With r2SCAN meta-GGA, we obtain for a Si dangling bond (backed by three Si, a centre of the Pb family) near the interface of interface model 2 of SiO2 on Si(001) (1.1 Å into the Si from interface 1, total charge 0, reaction: Si-H → bare Si + H in a nearby bond) (remark: one path at one site in one model; only H's modes are counted; the same calculation in HSE06 missed its lab check) a zero-point energy of the transition state minus that of the reactant state, with hydrogen of -0.065 eV, a zero-point energy correction to the forward activation energy, with deuterium of -0.046 eV, a ΔE_ZPE,rev (H) of -0.053 eV, a zero-point contribution to the barrier of the back reaction with deuterium of -0.037 eV, a ZPE(final state) − ZPE(initial state), H isotope of -0.012 eV and a ZPE correction to the reaction energy (D) of -0.008 eV.
Calculations on missing O atom near the interface of amorphous La2O3 with amorphous SiO2 (5.9 Å into the amorphous SiO2 from interface 1, total charge +1, reaction: Si-H-Si → Si-Si + H on a nearby anion) with r2SCAN meta-GGA (remark: one path at one site in one model; the products have a lower arrangement; only H's modes are counted; not checked against measurements) yield a zero-point energy of the transition state minus that of the reactant state, with hydrogen of -0.065 eV, a zero-point energy correction to the forward activation energy, with deuterium of -0.046 eV, a ΔE_ZPE,rev (H) of -0.155 eV, a zero-point contribution to the barrier of the back reaction with deuterium of -0.110 eV, a ZPE(final state) − ZPE(initial state), H isotope of 0.089 eV and a ZPE correction to the reaction energy (D) of 0.063 eV.
Calculations on an N(Si)2(Ga) dangling-bond defect near the interfaces of Si3N4 with the polar faces of Al0.25Ga0.75N (1.4 Å into the amorphous Si3N4 from interface 1, the metal face, (0001), of Al0.25Ga0.75N against Si3N4, total charge 0, reaction: N-H → bare N + H on a nearby anion) with r2SCAN meta-GGA (remark: one path at one site in one model; a route with other bond changes is lower; only H's modes are counted; not checked against measurements) yield a zero-point energy of the transition state minus that of the reactant state, with hydrogen of -0.156 eV, a zero-point energy correction to the forward activation energy, with deuterium of -0.110 eV, a ΔE_ZPE,rev (H) of -0.144 eV, a zero-point contribution to the barrier of the back reaction with deuterium of -0.102 eV, a ZPE(final state) − ZPE(initial state), H isotope of -0.012 eV and a ZPE correction to the reaction energy (D) of -0.008 eV.
Calculations on an interfacial Si dangling bond with two Si and one Ge neighbours at HfO2/SiO2 on Si0.75Ge0.25(001) coherently strained to Si (0.4 Å into the Si0.75Ge0.25 from interface 1, the upper (001) face of Si0.75Ge0.25 against SiO2, total charge 0, reaction: Si-H + HF → Si-F + H2) with r2SCAN meta-GGA (remark: one path at one site in one model; only H's modes are counted; not checked against measurements) yield a zero-point energy of the transition state minus that of the reactant state, with hydrogen of -0.107 eV, a zero-point energy correction to the forward activation energy, with deuterium of -0.075 eV, a ΔE_ZPE,rev (H) of -0.021 eV, a zero-point contribution to the barrier of the back reaction with deuterium of -0.015 eV, a ZPE(final state) − ZPE(initial state), H isotope of -0.086 eV and a ZPE correction to the reaction energy (D) of -0.061 eV.
Calculations on a regular C-O bond adjacent to the SiO2/4H-SiC(1-100) interface (0.4 Å into the amorphous SiO2 from interface 1, total charge 0, reaction: C-O + H2 → C-H + H-O) with r2SCAN meta-GGA (remark: one path at one site in one model; may include a change elsewhere in the stack; only H's modes are counted, with one too many at the saddle; not checked against measurements) yield a zero-point energy of the transition state minus that of the reactant state, with hydrogen of 0.055 eV, a zero-point energy correction to the forward activation energy, with deuterium of 0.039 eV, a ΔE_ZPE,rev (H) of -0.131 eV, a zero-point contribution to the barrier of the back reaction with deuterium of -0.093 eV, a ZPE(final state) − ZPE(initial state), H isotope of 0.186 eV and a ZPE correction to the reaction energy (D) of 0.132 eV.
With r2SCAN meta-GGA, we obtain for a near-interface C dangling bond with three Si back-bonds at Al2O3/4H-SiC(0001) (0.9 Å into the 4H-SiC from interface 2, the C face, (000-1), of 4H-SiC against Al2O3, total charge 0, reaction: C-H → bare C + H on a nearby anion) (remark: one path at one site in one model; a higher saddle may be missing; only H's modes are counted, with one too many at the saddle; the same calculation in HSE06 missed its lab check) a zero-point energy of the transition state minus that of the reactant state, with hydrogen of 0.013 eV, a zero-point energy correction to the forward activation energy, with deuterium of 0.009 eV, a ΔE_ZPE,rev (H) of 0.004 eV, a zero-point contribution to the barrier of the back reaction with deuterium of 0.003 eV, a ZPE(final state) − ZPE(initial state), H isotope of 0.009 eV and a ZPE correction to the reaction energy (D) of 0.006 eV.
With r2SCAN meta-GGA, we obtain for a near-interface Ga dangling bond with three N back-bonds at Al2SiO5/GaN(0001) (0.9 Å into the GaN from interface 1, the Ga face, (0001), of GaN against Al2SiO5, total charge 0, reaction: Ga-H + H′2 → Ga-H′ + HH′) (remark: one path at one site in one model; only H's modes are counted; not checked against measurements) a zero-point energy of the transition state minus that of the reactant state, with hydrogen of -0.053 eV, a zero-point energy correction to the forward activation energy, with deuterium of -0.037 eV, a ΔE_ZPE,rev (H) of -0.060 eV, a zero-point contribution to the barrier of the back reaction with deuterium of -0.042 eV, a ZPE(final state) − ZPE(initial state), H isotope of 0.007 eV and a ZPE correction to the reaction energy (D) of 0.005 eV.
Calculations on Si_2O≡Si dangling bond near the Si(001)/HfSiO4 interface (0.7 Å into the Si from interface 1, the upper (001) face of Si against HfSiO4, total charge +1, reaction: Si-H → bare Si + H in a nearby bond) with r2SCAN meta-GGA (remark: one path at one site in one model; only H's modes are counted; the same calculation in HSE06 missed its lab check) yield a zero-point energy of the transition state minus that of the reactant state, with hydrogen of -0.069 eV, a zero-point energy correction to the forward activation energy, with deuterium of -0.049 eV, a ΔE_ZPE,rev (H) of -0.062 eV, a zero-point contribution to the barrier of the back reaction with deuterium of -0.044 eV, a ZPE(final state) − ZPE(initial state), H isotope of -0.007 eV and a ZPE correction to the reaction energy (D) of -0.005 eV.
With r2SCAN meta-GGA, we obtain for a •N≡Ga3 center near the interface of Si3N4 on GaN(1-100) (0.8 Å into the GaN from interface 1, total charge 0, reaction: N• + H2 → N-H + H) (remark: one path at one site in one model; a doubtful saddle; an end point may not be fully relaxed; no saddle lies above both ends; only H's modes are counted; not checked against measurements) a zero-point energy of the transition state minus that of the reactant state, with hydrogen of 0.000 eV, a zero-point energy correction to the forward activation energy, with deuterium of 0.000 eV, a ΔE_ZPE,rev (H) of -0.017 eV, a zero-point contribution to the barrier of the back reaction with deuterium of -0.012 eV, a ZPE(final state) − ZPE(initial state), H isotope of 0.017 eV and a ZPE correction to the reaction energy (D) of 0.012 eV.
With rev-vdW-DF2, we obtain for the reaction Ni(iPr-amd)2* + H* → Ni(iPr-amd)* + HiPr-amd* on Ni/Si-terminated NiSi(111) precovered with 2.6 H per nm² (1.54 nm² cell, HiPr-amd: N,N'-diisopropylacetamidine, iPr-amd: N,N'-diisopropylacetamidinate) (remark: a lower path may have been missed) a zero-point energy correction to the forward activation energy of -0.07 eV.
Calculations on the reaction Ir(C2H4)2(acac)* → Ir(C2H4)(acac)* + C2H4* on Ir(211) precovered with 4.4 Al per nm² (1.82 nm² cell, acac: acetylacetonate) with rev-vdW-DF2 (remark: DFT didn't follow the whole path) yield a zero-point energy correction to the forward activation energy of -0.06 eV.
With rev-vdW-DF2, we obtain for NH2* → NH* + H* on Si-terminated tetragonal MoSi2(112) with 16.9 preadsorbed Si atoms/nm² (surface cell area 1.24 nm²) (remark: the layer has a lower arrangement that the search missed; the surface itself rearranges; counts from the reactant's rearranged layer) a zero-point energy correction to the forward activation energy of -0.19 eV.
Calculations on a Si dangling bond (backed by two Si and one Ge, a centre of the Pb family) near the interface of SiO2 on biaxially strained Si0.5Ge0.5(001) (in-plane lattice constant of Si) (0.9 Å into the Si0.5Ge0.5 from interface 1, total charge 0, reaction: Si-H + H′2 → Si-H′ + HH′) with r2SCAN meta-GGA (remark: one path at one site in one model; the products have a lower arrangement; only H's modes are counted; the same calculation in HSE06 missed its lab check) yield a zero-point energy of the transition state minus that of the reactant state, with hydrogen of -0.035 eV, a zero-point energy correction to the forward activation energy, with deuterium of -0.025 eV, a ΔE_ZPE,rev (H) of -0.042 eV, a zero-point contribution to the barrier of the back reaction with deuterium of -0.030 eV, a ZPE(final state) − ZPE(initial state), H isotope of 0.008 eV and a ZPE correction to the reaction energy (D) of 0.006 eV.
With r2SCAN meta-GGA, we obtain for a regular Zr-O bond near the interface of orthorhombic Hf0.5Zr0.5O2(100) on amorphous SiO2 (0.6 Å into the orthorhombic Hf0.5Zr0.5O2 from interface 1, total charge 0, reaction: Zr-O + H2O → Zr-OH + H-O) (remark: one path at one site in one model; a route with other bond changes is lower; only H's modes are counted, with one too many at the saddle; not checked against measurements) a zero-point energy of the transition state minus that of the reactant state, with hydrogen of -0.123 eV, a zero-point energy correction to the forward activation energy, with deuterium of -0.087 eV, a ΔE_ZPE,rev (H) of -0.097 eV, a zero-point contribution to the barrier of the back reaction with deuterium of -0.069 eV, a ZPE(final state) − ZPE(initial state), H isotope of -0.025 eV and a ZPE correction to the reaction energy (D) of -0.018 eV.
Calculations on a twofold-coordinated N with a dangling bond (bonded to two Si) near the Si3N4/Si(001) interface (1.6 Å into the amorphous Si3N4 from interface 1, total charge +1, reaction: N-H → bare N + H in a nearby bond) with r2SCAN meta-GGA (remark: one path at one site in one model; the bonds that change differ from those named; the products have a lower arrangement; a carrier stays in the bands, so the reacting atoms have another charge; only H's modes are counted; not checked against measurements) yield a zero-point energy of the transition state minus that of the reactant state, with hydrogen of -0.199 eV, a zero-point energy correction to the forward activation energy, with deuterium of -0.140 eV, a ΔE_ZPE,rev (H) of -0.053 eV, a zero-point contribution to the barrier of the back reaction with deuterium of -0.037 eV, a ZPE(final state) − ZPE(initial state), H isotope of -0.146 eV and a ZPE correction to the reaction energy (D) of -0.103 eV.
With r2SCAN meta-GGA, we obtain for missing O atom near the interface of amorphous La2O3 with amorphous HfO2 (2.3 Å into the amorphous HfO2 from interface 1, total charge +1, reaction: H in the O vacancy → the vacancy + H on a nearby anion) (remark: one path at one site in one model; only H's modes are counted, with one too many at the saddle; not checked against measurements) a zero-point energy of the transition state minus that of the reactant state, with hydrogen of 0.062 eV, a zero-point energy correction to the forward activation energy, with deuterium of 0.044 eV, a ΔE_ZPE,rev (H) of -0.026 eV, a zero-point contribution to the barrier of the back reaction with deuterium of -0.019 eV, a ZPE(final state) − ZPE(initial state), H isotope of 0.089 eV and a ZPE correction to the reaction energy (D) of 0.063 eV.